DFT results

PbPtO4 (space group I4_1md) | TM | enthalpy of formation -0.72 eV per atom
MgMn4SeTe4 (space group R3m) | DFT (PBEsol) | net magnetization 1.95 μB/atom
CsCrSO6 (space group P312), using the CsMoSO6 cell parameters | r2SCAN meta-GGA | calculated VBM–CBM gap 0.35 eV
MnAl2Ge (space group Cmcm), +3% (010) biaxial strain, out-of-plane dimension fixed | DFT (PBEsol) | calculated VBM–CBM gap 0.00 eV
Nb2WVO8 (space group Cmmm) | DFT (PBEsol) (remark: not the ground state; doubtful) | K_0 245 GPa
C20H28I2O4 (space group P2_1/c) | r2SCAN+D3(BJ) | enthalpy of formation -0.25 eV per atom
Sc2Se2Te (space group Immm) | DFT (PBEsol) (remark: without LO-TO splitting) | highest Γ-point phonon frequency 253 1/cm
B20 MnGe, +3% axial strain in the [001] direction | r2SCAN meta-GGA | net magnetization 1.14 μB/atom [observed: unstrained MnGe (B20, P213): saturation moment per atom 0.95 μB (in a saturating field, 5 K, approximate; field-induced technical saturation above about 13 T, helimagnet, magnetization curves)]